MgIn2Se4 in #166 was studied in r2SCAN, of the electrons alone, at long wavelengths, where its birefringence magnitude equals 0.046 and its real part of the refractive index equals 2.516.
Within r2SCAN, ThIr2Be2 in I4/mmm is found to have a room-temperature resistivity of 17 uOhm cm.
tetradymite-type Bi2Te2Se in R-3m was studied in rVV10, where its magnetic moment per atom equals 0.0 Bohr magnetons per atom.
NaSr3BiO6 in R-3c was studied in r2SCAN (remark: without LO-TO splitting), where its highest Γ-point phonon frequency equals 597 cm-1.
HgInGaSe2 in #31 was studied in r2SCAN+rVV10, where its V/N equals 28 Å³ per atom.
Within DD-r2SCANH, Ca4C3H4 in #12 is found to have a calculated bandgap of 2.4 eV.
Hg2SnSe4 in #82 was studied in an independent-particle absorption spectrum (r2SCAN+rVV10, shifted to HSE06's gap), where its birefringence at 589 nm equals 0.002, its refractive index at a wavelength of 589 nm equals 3.33 and its calculated absorption onset offset E_onset − Eg equals 0.05 eV.
K3Li(SO4)2 in #164 was studied in r2SCAN, where its crystal density equals 2.74 g/cm³, its energy relative to competing phases equals 25 meV per atom and its cohesive energy Ec equals 4.37 eV atom⁻¹.
Within PBEsol, Ba4ThTi3O12 in #160 is found to have a crystal density of 6.49 g/cm³.
Within r2SCAN+rVV10, RbBiCl2F2 in P21/m (remark: without LO-TO splitting) is found to have a highest Γ-point phonon frequency of 487 cm-1.
Within r2SCAN, YOsH6 in #119 is found to have a V/N of 10 Å³ per atom.
Within r2SCAN, Hf6OsAl2 in #189 is found to have a magnetic moment per atom of 0.0 Bohr magnetons per atom.
Within r2SCAN, NaIr2Si2 in #139 is found to have an energy relative to competing phases of -44 meV per atom and a DOS at the Fermi level of 0.45 per eV per atom.
Within r2SCAN, Pb2SnF6 in #13 is found to have an optical permittivity ε_opt of 3.44.
molybdomenite (PbSeO3) was studied in r2SCAN+rVV10, where its largest principal effective mass of holes equals 7.53 mₑ, its energy separation between the highest and second-highest valence bands at the VBM k-point equals 0.61 eV, its closest approach in energy of the next band to the lowest conduction band in the vicinity of the CBM equals 0.43 eV and its minimum energy spacing between the highest and second-highest valence bands near the band edge equals 0.24 eV.
Within r2SCAN, RbSrBiO3 in #143 is found to have a r2SCAN-calculated ε_inf of 3.42.
BaB2O3F2 in #5 was studied in r2SCAN, where its magnetic moment per atom equals 0.0 Bohr magnetons per atom.
TeO2 in #60 was studied in PBE, where its crystal density equals 5.14 g/cm³, its energy relative to competing phases equals -98 meV per atom and its cohesive energy Ec equals 3.88 eV atom⁻¹. Experimentally, TeO2 (P41212) has a cohesive energy of 3.57 eV per atom (heats of formation). Experimentally, TeO2 (paratellurite, P41212) has a density of 6 g/cm³ (293 K).
Within HSE06, BaH2SI2 in #62 is found to have a calculated bandgap of 4.3 eV.
rock-salt YSe in Fm-3m was studied in r2SCAN, where its r2SCAN electron-phonon resistivity at 300 K in the lowest-resistivity direction equals 38.65 uOhm cm, its r2SCAN electrical resistivity anisotropy ratio (max/min) equals 1, its ρph(77 K) from Ziman's formula with r2SCAN equals 8.25 uOhm cm, its temperature coefficient of resistivity (TCR) due to electron-phonon scattering at 300 K, calculated with r2SCAN equals 0.34 % per K, its r2SCAN Drude scattering time τ at 300 K equals 3.0 fs and its plasma energy ħω_p (r2SCAN) equals 6.47 eV.
Within r2SCAN, La9Pt7 in #148 is found to have a magnetic moment per atom of 0.0 Bohr magnetons per atom.
Within r2SCAN+rVV10, InI in #225 is found to have an electron effective mass of 0.29 mₑ.
Cs2Pb2Si4O11 in #1 was studied in r2SCAN, where its crystal density equals 4.83 g/cm³ and its cohesive energy Ec equals 5.51 eV atom⁻¹.
Within r2SCAN, CaMgOsH6 in F-43m is found to have a formation energy from the elements of -0.5 eV atom⁻¹.